Calculated properties

Formula & Symmetry & System & Theory & Remark & Result \\
\hline
Si3≡Si• dangling bond near the HfSiO$_{4}$/Si(001) interface & - & 0.5 Å into the Si from interface 2, the lower (001) face of Si against HfSiO4, total charge +1, reaction: Si-H + H on an anion → bare Si + H2 & HSE06 hybrid DFT & one path at one site in one model; the H2 is bound to the site; the reactants have a lower arrangement; this method missed its lab check & initial-state energy E$_{IS}$ referenced to an isolated neutral DB, H$_{2}$(g) and a hole at the silicon valence band edge -1.34 eV \\
neutral H atom interacting with a neutral La atom in vacuum & - & lowest electronic state found, head-on collision, vs. center-of-mass energy & scalar-relativistic PBE0 & not checked against measurements & distance of closest approach r$_{0}$ at E = 1 eV 1.345 Å; distance of closest approach r$_{0}$ at E = 3 eV 1.244 Å; distance of closest approach r$_{0}$ at E = 10 eV 1.048 Å; distance of closest approach r$_{0}$ at E = 30 eV 0.825 Å; distance of closest approach r$_{0}$ at E = 100 eV 0.574 Å; distance of closest approach r$_{0}$ at E = 300 eV 0.3727 Å \\
Y_Hf–V_O complex at the 180° (100) domain wall in orthorhombic Pca2_1 HfO$_{2}$ & - & defect complex of charge +1 at (0, 0, 0) and (0.25, -0.25, 0.25) in the paraelectric parent cell, 3-coordinated O site, one per 51 Å² of wall, tetragonal pattern unreversed, polar layers unshifted, oxygen staying within its cation tetrahedron as the wall advances & HSE06 on r2SCAN+rVV10 geometries & not checked against measurements; the defect changes its form as the wall passes; a layer can be half reversed, so the wall's places are only nominal; the wall slides freely from some places; the fixed cell favours places midway through a step; depends on the cell's width; uncorrected for its images' field, which can attract the wall & maximum cumulative energy rise as the domain wall passes the defect, easier direction 0.758 eV; maximum cumulative energy rise as the domain wall passes the defect, harder direction 0.875 eV \\
Al2O3 & R-3c & corundum-type structure, in biaxial tension in (10-10), equal strains in the plane, free along its normal & r2SCAN meta-GGA & past the first instability in r2SCAN & length of the most stretched Al–O bond at 12% biaxial strain 2.808 Å \\
bilayer of GaSe-type In2SSe (Se-In-In-S from the bottom) on InSe in AbbA CbbC stacking & - & stacking notation starts at the bottom, capitals mark anions, common in-plane lattice imposed on the layers & r2SCAN+rVV10 & not checked against measurements & E$_{VBM}$ − E$_{vac}$ (top-side vacuum, k at 0.19 of Γ→K) -6.165 eV; VBM weight on layer 1 from the bottom 49 %; VBM weight on layer 2 from the bottom 51 %; CBM energy at the Γ point referenced to the top-surface vacuum level -4.607 eV; layer-projected weight of the conduction band minimum (CBM) on layer 1 from the bottom 34 %; layer-projected weight of the conduction band minimum (CBM) on layer 2 from the bottom 66 % \\
antipolar o-ZrO$_{2}$ (100) film (Pbca, freestanding, 6 cation layers thick) & - & indices w.r.t. 10.1×5.3×5.1 Å cell, O swapped for 2 F on both sides, 1× per side per 27 Å² & r2SCAN+rVV10 & not checked against measurements & average bond length of surface F bonded to 1 cation 1.92 Å; mean q$_{Bader}$ of surface F bound to 1 cation -0.69 e; average surface M–F_2c bond length 2.12 Å; avg. Bader charge of surface F (CN = 2) -0.75 e; average surface M–O_2c bond length 1.97 Å; avg. Bader charge of surface O (CN = 2) -1.20 e \\
the gas-phase reaction TaF5(NH3) → TaF5 + NH3 & - & - & a collision-limit estimate on r2SCAN-D4//PBE0-D3(BJ) & not checked against measurements & log10 of an upper bound on the high-pressure rate constant in s⁻¹ at 200 °C 3.6; log10 of an upper bound on the high-pressure rate constant in s⁻¹ at 300 °C 6.0; log10 of an upper bound on the high-pressure rate constant in s⁻¹ at 400 °C 7.6 \\
amorphous InGaZnO4 of low density (4.75 g/cm³) & - & O atom (bonded to 1 In and 2 Ga; 3.01 Å from the defect) at an O vacancy (charge +2; the missing O was bonded to 1 In and 2 Zn; nearest metals In at 2.3 Å, Zn at 2.5 Å, Zn at 2.8 Å, Ga at 3.2 Å and Ga at 3.4 Å) & HSE06 on r2SCAN geometries & such values missed their lab check; a learned potential made the glass & ¹⁷O quadrupolar coupling constant C_Q -5.43 MHz \\
pristine C54-TiSi$_{2}$(001) & - & inhibitor layer of butanethiol (bound by BuSH → C4H9S* + H*), surface cell area 1.57 nm² & optB88-vdW//r2SCAN+rVV10 & r2SCAN+rVV10 missed its lab check on layers' densities and losses; the slab has a lower form & saturation packing density, limited by available sites or by a loss of over 1.4 eV in energy gain relative to the first molecule 5.1 molecules per nm² \\
a parallel bilayer of H-MoTe2 sliding from AbA BcB to AbA CaC stacking & - & under a vertical pressure of 2 GPa, sites lettered from the bottom, anions in capitals & DFT-LDA & not checked against measurements & FK-model line energy of a shear stacking boundary 1.406 eV/nm; tensile-type domain boundary energy (Frenkel-Kontorova) 2.236 eV/nm; width of a tensile stacking boundary according to the Frenkel-Kontorova model 3.60 nm \\
non-crystalline SiO$_{2}$ with 4.1 surface OH groups per square nanometer & - & reaction O-[C5H13O2Si]* + MoCl5 → O-MoCl4* + [C5H13O2Si]Cl at a full inhibitor layer of trimethoxy(propyl)silane (bound by Si(nPr)(OMe)3 + H* → SiC5H13O2* + CH4O; 2.8 per nm²), surface cell area 1.45 nm² & r2SCAN+rVV10 & an unconfirmed saddle; one patch of a glass that a learned potential made; the slab has a lower form & length of the reacting Si–Cl bond in the transition-state structure 3.29 Å; length of the reacting Mo–O bond in the transition-state structure 2.02 Å; length of the reacting Si–O bond in the transition-state structure 2.38 Å; length of the reacting Mo–Cl bond in the transition-state structure 2.33 Å \\
rock salt Al0.67Sc0.33N with Y on 16.7% of the cation sites & - & stress-free, one quasi-random Al24Sc16Y8N48 cell & r2SCAN meta-GGA & not checked against measurements & a 4.392 Å \\